According to HSE06 on r²SCAN+rVV10 geometries, monoclinic Hf0.5Zr0.5O2, space group P21/c, doped with samarium (12.5% of cation sites) and containing 3.12% compensating oxygen vacancies (stress-free, one quasi-random Hf14Zr14Sm4O62 cell) (remark: not checked against measurements; the polar phase is strongly distorted; 4f levels left out) has a highest filled level relative to the polar Pca21 phase's (aligned at the anions) of -0.11 eV and a lowest empty level relative to the polar Pca21 phase's (aligned at the anions) of -0.20 eV.
At the transition-state theory on r²SCAN+rVV10 level, the reaction MoCl5 → MoCl4* + Cl* at a full inhibitor layer of tris(dimethylamino)(methyl)silane (bound by SiMe(NMe2)3 → SiC5H15N2* + C2H6N*; 1.3 per nm²), less one molecule per cell, on clean (110) surface of tungsten (1.48 nm² cell, gas at 10 Pa) (remark: not checked against measurements; other bonds change too; with estimated vibrations) shows a log10 of the reverse rate constant in s⁻¹ (400 °C) of 6.8.